At the LDA level, Y4Se3SCl4 (Fmm2) (remark: doubtful: it includes the strain energy of another functional's geometry) shows an energy of mixing from YSCl and YSeCl in the Pmmn structure of 3.102 meV/atom.